Calculated properties

C1 Nb2 Sb1 (R-3m), neutral vacant Sb site, 28 atoms per supercell, pure elements as reference | PBEsol | defect formation energy 2.08 eV
B4 Co9 P2 Pd1 (C2/m), large pair separation | WC | density of states within about 0.4 eV of the Fermi energy 0.961 states/eV per atom | spin polarization P close to the Fermi level -20.01 % | net magnetic moment of the simulation cell (spin only) 6.213 μ_B | largest single-site spin moment (m_max) 0.452 μ_B
Pd1 Pt1 Zn4, thin film exposing the (100) face, ~8 Å thick, indexed on the ordered crystal's axes, outermost Zn replaced by Cd | v2-sregTM | density of states within about 0.2 eV of the Fermi energy 0.345 states/eV per atom
ordered Sn0.4Ge0.6 (Cm), neutral antisite Ge on the Sn sublattice (site 1 of 4), 30-atom cell, Sn-rich growth conditions | PBEsol | defect formation energy -0.01 eV
Hg1 Rb1 Sb1 Se3 (P21/c) | HSE06 | computed minimum direct energy gap 2.236 eV
AgAlSiTe4 (I-4), neutral Li interstitial, 35-atom cell, from the pure elements | r2SCAN | defect formation energy -0.04 eV
Cd5 S4 Te2 Zn1 (P3m1), neutral vacant Cd site (site 2 of 5), calculated in a cell of 36 atoms | MS-PBEl | computed widest gap in the density of states around EF 0.428 eV | computed E_gap (HOMO-LUMO) 0.000 eV
N1 O3 Zr8 (C2/m), neutral O interstitial, calculated in a cell of 36 atoms | r2SCAN-L | density of states within about 0.4 eV of the Fermi energy 0.433 states/eV per atom